LiY2O3 (Immm)
functional: r2SCAN
bulk resistivity times mean free path, ρ_0λ: 22.2 10⁻¹⁶ Ω m²
ρλ along the best axis: 14.1 10⁻¹⁶ Ω m²
ρλ along the worst axis: 646.8 10⁻¹⁶ Ω m²
current spin polarization (I_maj − I_min)/(I_maj + I_min): 0.00 %

orthorhombic IrPt3Ag4As (Amm2)
functional: r2SCAN+rVV10
bulk resistivity times mean free path, ρ_0λ: 12.8 10⁻¹⁶ Ω m²
ρλ along the best axis: 11.5 10⁻¹⁶ Ω m²
ρλ along the worst axis: 15.0 10⁻¹⁶ Ω m²
current spin polarization (I_maj − I_min)/(I_maj + I_min): 0.00 %

rhombohedral Ca3Sc2S5 (R-3m)
functional: r2SCAN+rVV10
bulk resistivity times mean free path, ρ_0λ: 22.5 10⁻¹⁶ Ω m²
ρλ along the best axis: 16.1 10⁻¹⁶ Ω m²
ρλ along the worst axis: 109.8 10⁻¹⁶ Ω m²
current spin polarization (I_maj − I_min)/(I_maj + I_min): 0.00 %

TaVCo2Si2 (Pmc21)
functional: r2SCAN
bulk resistivity times mean free path, ρ_0λ: 60.4 10⁻¹⁶ Ω m²
ρλ along the best axis: 43.6 10⁻¹⁶ Ω m²
ρλ along the worst axis: 88.2 10⁻¹⁶ Ω m²
current spin polarization (I_maj − I_min)/(I_maj + I_min): 0.00 %